Crystal; Case; Theory; Remark; Result
a parallel bilayer of GaS on H-MoTe2 in AbA AbbA stacking; sites lettered from the bottom, anions in capitals, strained to a common lattice; rev-vdW-DF2; not checked against measurements; electrostatic potential step (vacuum above minus below) 5.9 mV
cleavage of H from the cyclic adsorbate cyclo[C(C(C)(CH₃))CHCHC(CH)CHCH]*, leaving cyclo[C(C(C)(CH₃))CHCHC(C)CHCH]* and H*, on Ru(10-11); -; harmonic transition-state theory on optB88-vdW//rev-vdW-DF2; the same calculation in rev-vdW-DF2 missed its lab check on barriers; "log10 of the forward rate constant in s⁻¹ (200 °C) 7.6; log10 of the forward rate constant in s⁻¹ (300 °C) 8.6; log10 of the forward rate constant in s⁻¹ (400 °C) 9.4; log10 of the backward rate constant in s⁻¹ (300 °C, per site at unit coverages) 6.3"
(111)-oriented rock-salt MgO/BeO superlattice; 1 and 1 cation planes in turn, stress-free, space group R32; r²SCAN+rVV10; "not checked against measurements; the rock-salt cell is probably only metastable; the structure is a saddle, not a minimum"; "share of O in the valence band edge 0.97; share of O in the conduction band edge 0.48; share of Be in the conduction band edge 0.32; share of Mg in the conduction band edge 0.21"
bare TiN(100); "reaction [C2F3O2]* + Ru(tmm)(CO)3 → [C2F3O2]Ru(tmm)(CO)2* + CO (Ru(tmm)(CO)3 = tricarbonyl(trimethylenemethane)ruthenium) at a full inhibitor layer of CF3COOH (bound by CF3COOH → C2O2F3* + ½ H2; 5.6 per nm²), 1.78 nm² cell"; r²SCAN+rVV10; "not checked against measurements; from a constrained structure, not a true saddle; its electronic state is in doubt"; activation barrier (from the adsorbed state) 7.73 eV
F at the Σ7 (321)[-111] symmetric tilt grain boundary in bcc Mo; interstitial, 2.69 solute atoms per nm²; r2SCAN; -; "shortest F-Mo distance 2.16 Å; Bader charge of the F solute -0.82 e; expansion normal to the boundary, relative to the clean one 0.22 Å"
a-InZnO (In:Zn = 1:3); "O atom (bonded to 2 In and 1 Zn; 3.83 Å from the defect) at interstitial H (charge -1; as a hydroxyl; nearest metals Zn at 2.0 Å, Zn at 2.2 Å, Zn at 2.6 Å, In at 2.6 Å and Zn at 2.7 Å)"; r2SCAN; "such values missed their lab check; a learned potential made the glass; it may ionize in a larger cell; metals trap two of the electrons, and in HSE06 such forms are almost never as stable as charge +1; the sign means little, as η is near 1"; "quadrupole coupling C_Q of ¹⁷O -4.26 MHz; field-gradient asymmetry η 0.91"
amorphous In-Ga-Zn oxide (In:Ga:Zn = 1:1:4); O atom (neighbours Ga at 1.86 Å (which has 4 O), Zn at 1.97 Å (4 O), In at 2.06 Å (5 O)), defect-free, quenched sample 1, 1 eV broadening, energy scale calibrated to ZnO's measured peak; r²SCAN with half a core hole; "not checked against measurements; a learned potential made the glass"; "peak cross-section of the O K-edge absorption (1st of 3 peaks) 1.14 Mb; peak cross-section of the O K-edge absorption (2nd of 3 peaks) 1.20 Mb; peak cross-section of the O K-edge absorption (3rd of 3 peaks) 0.53 Mb"
α-SiO₂(0001) (quartz, bare siloxane termination + 3.5 adsorbed HF per nm²); cell area 1.44 nm²; r²SCAN+rVV10; a rebuilt layer, which a real surface needn't reach; "mean Bader charge before the modification (surface O bonded to 1 H of the added atoms) -1.67 e; mean Bader charge after the modification (surface O bonded to 1 H of the added atoms) -1.46 e; mean length of the intact back bonds to Si before the modification (surface O bonded to 1 H of the added atoms) 1.609 Å; mean length of the intact back bonds to Si after the modification (surface O bonded to 1 H of the added atoms) 1.604 Å"